wurtzite SiGe (space group P63mc), +2.4% uniaxial strain along [11-20] by GGA-PBEsol → volume per atom 22 Å³/atom
tetragonal BaTiO3, -0.5% [100] uniaxial strain by HSE06 hybrid DFT → calculated E_gap 3.3 eV; vs measured: unstrained BaTiO3 (tetragonal, P4mm): band gap = 3.2 eV
GdScS3 (space group Pnma) by PBE+U → magnetic moment per atom 1.4 μB/atom
C2 Ta1 W3 (space group P63/mmc), -2.25% equibiaxial strain in (10-10) by GGA-PBEsol → a-axis length 3.045 Å, unit-cell parameter c 19.13 Å, mass density 16.77 g cm⁻³, nearest-neighbor distance averaged over all atoms 2.216 Å, shortest C–neighbor distance in the first coordination shell 2.075 Å, longest C bond length in the first coordination shell 2.185 Å
Co1 F4 Mn1 (space group Cmmm) by GGA-PBE → magnetic moment per atom 0.3 μB/atom
Heusler MnCo2Si (space group Fm-3m) by GGA-PBEsol → electronic density of states near the Fermi level (within about 0.2 eV) 0.308 states/eV per atom, ⟨vF⟩ 5.059 10⁵ m/s, spin polarisation of the electronic states near the Fermi level 97.77 %, largest local spin magnetic moment μ_spin 2.852 Bohr magnetons; vs measured: ordered moment = 3.57 μB (Heusler, for Mn)
Ni1 Ru1 Si2 (space group P4/mmm) by GGA-PBEsol → θD^el 479.6 K
HfO2, sheet, +1.2% biaxial strain in its plane by HSEsol → calculated direct band gap 6.653 eV
La1 O4 Ta1 (space group P-4m2) by DFT-LDA → formation energy per atom -3.3 eV per atom
ThCr2Si2-type LaCo2P2 (space group I4/mmm) by GGA-PBEsol → formation energy per atom -1.1 eV per atom
MgPbN2 (space group R-3m) by AM05 → calculated direct band gap 0.562 eV
Hf1 O8 Ti1 V2 (space group Cmm2) by PET-OMat-S (machine-learned potential) → lowest Γ-point phonon frequency excluding acoustic modes (imaginary reported as negative) -98.82 1/cm